## LaNi2As2 in Pnma
DFT (r2SCAN) results
density: 7.55 g/cm³
cohesive energy: 4.73 eV/atom
states at Fermi level: 0.434 per eV per atom

## zirconium nitride (Zr6N5) in C2/m, monoclinic
DFT (r2SCAN) results
density: 7.06 g/cm³
energy above competing phases: 0 meV/atom
cohesive energy: 7.07 eV/atom
states at Fermi level: 0.38 per eV per atom

## Dy12Ge2Si10O41 in C2/m, monoclinic
DFT (r2SCAN) results
density: 5.83 g/cm³

## MgCl2·2H2O in C2/m, monoclinic
r2SCAN+rVV10 results
density: 1.99 g/cm³
energy above competing phases: -5 meV/atom
cohesive energy: 3.68 eV/atom

## magnesium difluoride in Fd-3m, cubic
r2SCAN+rVV10 results
density: 1.31 g/cm³
energy above competing phases: 285 meV/atom
cohesive energy: 4.78 eV/atom
expt.: MgF2 (P42/mnm): cohesive energy = 336.82 kcal/mol (single crystal, atomization enthalpy at 298.15 K); MgF2 (sellaite, P42/mnm): density = 3.177 g/cm³ (X-ray)

## thallium(I) orthovanadate in Imm2, orthorhombic
DFT (r2SCAN) results
density: 7.68 g/cm³
energy above competing phases: 7 meV/atom
cohesive energy: 4.46 eV/atom

## BaSnO2 in P21/c
DFT (r2SCAN) results
density: 6.04 g/cm³
energy above competing phases: 89 meV/atom
cohesive energy: 4.94 eV/atom

## Li13MgScZr6N14 in P3, trigonal
DFT (r2SCAN) results
density: 4.20 g/cm³
energy above competing phases: 15 meV/atom
cohesive energy: 4.94 eV/atom

## barium lutetium copper sulfide (BaLuCuS3) in Cmcm, orthorhombic
DFT (r2SCAN) results
density: 5.83 g/cm³
cohesive energy: 5.14 eV/atom

## NbSiP in C2/m, monoclinic
DFT (r2SCAN) results
density: 5.36 g/cm³
cohesive energy: 5.30 eV/atom
states at Fermi level: 0.19 per eV per atom

## Ni3Pd4 in C2/m
DFT (r2SCAN) results
density: 10.73 g/cm³
energy above competing phases: 50 meV/atom
cohesive energy: 4.30 eV/atom
states at Fermi level: 1.01 per eV per atom

## BiCu3Ni4O12 in Im-3
r2SCAN+rVV10 results
density: 7.42 g/cm³
energy above competing phases: -8 meV/atom
cohesive energy: 4.45 eV/atom
states at Fermi level: 0.17 per eV per atom

## CsRbSc4Hf6N12 in Pmma, orthorhombic
DFT (r2SCAN) results
density: 8.65 g/cm³
energy above competing phases: 27 meV/atom
cohesive energy: 6.54 eV/atom
states at Fermi level: 0.09 per eV per atom

## KBe4P3 in R-3m
DFT (r2SCAN) results
density: 2.23 g/cm³
energy above competing phases: 55 meV/atom
cohesive energy: 3.70 eV/atom

## pseudocubic Si3P4 in P-43m, cubic
LAK results
density: 2.56 g/cm³
energy above competing phases: 49 meV/atom

## Na4TiTeSe3 in Pnma
r2SCAN+rVV10 results
density: 3.23 g/cm³
energy above competing phases: 56 meV/atom
cohesive energy: 3.44 eV/atom

## BiZn6IO12 in Pa-3, cubic
r2SCAN+rVV10 results
density: 6.70 g/cm³
energy above competing phases: 17 meV/atom
cohesive energy: 3.66 eV/atom

## ordered In0.8Al0.2N in Cm, monoclinic
DFT (r2SCAN) results
density: 6.41 g/cm³
energy above competing phases: 34 meV/atom
cohesive energy: 4.08 eV/atom

## strontium tungsten oxide in P4/nbm, tetragonal
DFT (r2SCAN) results
density: 6.38 g/cm³
energy above competing phases: 46 meV/atom
cohesive energy: 6.37 eV/atom
expt.: SrWO4 (tetragonal, I41/a): density = 6.372 g/cm³ (X-ray)

## scandium zirconium nitride (ScZr3N3) in Pm-3m, cubic
DFT (r2SCAN) results
density: 6.31 g/cm³
energy above competing phases: 104 meV/atom
cohesive energy: 6.76 eV/atom
states at Fermi level: 0.63 per eV per atom

## barium chlorofluoride in Pnma, orthorhombic
DFT (r2SCAN) results
density: 4.69 g/cm³
energy above competing phases: 25 meV/atom
cohesive energy: 5.02 eV/atom
expt.: BaClF (phase not stated): density = 4.51 g/cm³ (291 K, tetragonal)

## Y2MgAl in Fm-3m
DFT (r2SCAN) results
density: 3.80 g/cm³
energy above competing phases: -16 meV/atom
cohesive energy: 3.70 eV/atom
states at Fermi level: 0.55 per eV per atom

## NbO(AsO4) in P4/n
DFT (r2SCAN) results
density: 4.67 g/cm³
energy above competing phases: -49 meV/atom
cohesive energy: 5.47 eV/atom

## Ba2SrZrW2O5N4 in Cc, monoclinic
r2SCAN+rVV10 results
density: 7.45 g/cm³
energy above competing phases: 84 meV/atom
cohesive energy: 6.42 eV/atom

## Ba2Sb in I4/mmm
DFT-PBEsol results
density: 5.35 g/cm³
energy above competing phases: 17 meV/atom
states at Fermi level: 0.68 per eV per atom
expt.: density = 5.23 g/cm³ (La2Sb type, X-ray diffraction)

## half-Heusler ZrIrAs
DFT (r2SCAN) results
density: 10.38 g/cm³
energy above competing phases: -47 meV/atom
cohesive energy: 6.28 eV/atom

## Be4TeSe3 in P3m1
r2SCAN+rVV10 results
density: 4.52 g/cm³
energy above competing phases: 42 meV/atom
cohesive energy: 4.05 eV/atom

## osmium monoboride in P-6m2, hexagonal
DFT (r2SCAN) results
density: 16.18 g/cm³
cohesive energy: 7.36 eV/atom
states at Fermi level: 0.237 per eV per atom

## WRe2Fe2CoP3 in Pnma
DFT (r2SCAN) results
density: 12.89 g/cm³
energy above competing phases: 64 meV/atom
cohesive energy: 5.54 eV/atom
states at Fermi level: 0.38 per eV per atom

## indium metal in Fddd, orthorhombic
r2SCAN+rVV10 results
density: 7.41 g/cm³
energy above competing phases: 11 meV/atom
cohesive energy: 2.65 eV/atom
states at Fermi level: 0.40 per eV per atom
expt.: In (distorted ccp, I4/mmm): density = 7.31 g/cm³; In (tetragonal, I4/mmm): cohesive energy = 2.52 eV per atom

## Ag2BeGeSe4 in I-4
DFT (r2SCAN) results
density: 5.53 g/cm³
energy above competing phases: 7 meV/atom
cohesive energy: 3.35 eV/atom

## Al2CS in Pna2_1, orthorhombic
r2SCAN+rVV10 results
density: 2.68 g/cm³
energy above competing phases: -35 meV/atom
cohesive energy: 5.30 eV/atom